Simulation summary

compound & space group & system & theory & remark & result & observed \\
\hline
ZnTiN2 & I-42d & - & DFT (r2SCAN) & - & net magnetization 0.00 μB/atom & - \\
Al4SbAs3 & P-43m & - & DFT (PBEsol) & - & cell volume per atom 24.3 Å³/atom & - \\
Hf5Si4 & P41212 & (102) surface & DFT (r2SCAN) & - & work function 3.98 eV & - \\
Ag₂HgSiSe₂S₂ & C2, no. 5 & - & r2SCAN+rVV10 & - & shear modulus G 12 GPa; tensile modulus 34 GPa & - \\
gadolinium scandate & Pnma, no. 62 & - & hybrid DFT (HSE06) & - & calculated minimum direct band gap 6.20 eV & - \\
La2RuZn & P21/m & - & DFT (r2SCAN) & - & volumetric mass density 7.26 g/cm³; E_compound − E_competing phases 68 meV/atom; cohesive energy 4.22 eV/atom; density of states at the Fermi level 0.76 per eV per atom & - \\
tantalum oxynitride & C2/m, no. 12 & - & DFT (r2SCAN) & - & ε_inf 6.72; wavenumber of the lowest optical phonon at the Γ point 71 cm^-1; ω_max(Γ) with LO–TO splitting 1033 cm^-1 & - \\
Sr₃Al₃N₅ & P1̄, no. 2 & neutral nitrogen vacancy (V_N) & DFT (r2SCAN) & - & change in total supercell magnetisation on introducing a vacancy 1 μB & - \\
Rb₂CeMnO₄ & P2/m, no. 10 & - & r2SCAN+U & - & ΔE_f -2.42 eV/atom & - \\
RbYTe2 & P63/mmc & - & DFT (r2SCAN) & - & volumetric mass density 4.74 g/cm³; E_compound − E_competing phases -127 meV/atom; cohesive energy 4.01 eV/atom & - \\
antiferrodistortive strontium titanate & - & ion: O, by: vacancy, directions: 3 & r2SCAN (on a learned potential's structures, which DFT didn't relax again where its forces were small, with any size correction from that potential's own relaxations) & - & E_m (O vacancy, 3D) 0.48 eV & - \\
KAg₂TaSe₄ & Ama2, no. 40 & - & r2SCAN+rVV10 & - & ΔE_f -0.73 eV/atom & - \\
Cd₂ZnSe₂S & Cmc2₁, no. 36 & - & r2SCAN+rVV10 & - & volumetric mass density 5.31 g/cm³; E_compound − E_competing phases 22 meV/atom; cohesive energy 2.92 eV/atom & - \\
RbSbF5 & P1 & (01-1) surface & r2SCAN+rVV10 & perhaps lowered by a distortion & surface energy σ 0.25 J/m2 & - \\
CuAu-ordered copper indium telluride & - & - & r2SCAN+rVV10 & - & ΔE_f -0.33 eV/atom & CuInTe2 (I-42d): formation enthalpy = -107.1 kJ/mol \\
ZrFe₆Al₆ & Immm, no. 71 & - & DFT (r2SCAN) & - & shear modulus G 97 GPa; tensile modulus 231 GPa & - \\